Simulation summary

Formula & Space group & System & Theory & Result & experiment \\
\hline
tin monotelluride & P21/m, #11 & - & HSE06 & calculated electronic band gap 0.51 eV & SnTe (rock-salt, Fm-3m): band gap 0.3 eV (0 K, direct) \\
Cs3NbO8 & I-42m, #121 & - & PBEsol & ΔEf -1.48 eV per atom & - \\
MnAl & P4/mmm & spins 120° spiral & WC & electronic DOS in a window of about ±0.4 eV centered on the Fermi energy 0.891 states/eV per atom; largest single-site spin moment (m_max) 2.286 Bohr magnetons; energy difference ΔE with respect to the FM-initialised solution 146.0 meV per Mn atom & MnAl (τ, P4/mmm): ordered moment 1.94 μB (for Mn) \\
ZnHfO3 & R-3 & - & PBEsol & volume per atom 11.4 Å^3/atom & - \\